Within HSE06 on r²SCAN geometries, an O atom (bonded to 1 In, 1 Ga and 1 Zn; 3.10 Å from the defect) at an O vacancy holding one H (charge -1; as H on metal; the missing O was bonded to 2 In and 1 Zn; nearest metals In at 1.8 Å, In at 1.8 Å, Zn at 2.0 Å, Ga at 3.0 Å and Ga at 3.4 Å) in amorphous InGaZnO4 (cooled at 3 K/ps) (remark: such values missed their lab check; a learned potential made the glass; metals trap two of the electrons, and in HSE06 such forms are almost never as stable as charge +1) is found to have a ¹⁷O quadrupole coupling C_Q (eQV_zz/h) of 4.21 MHz.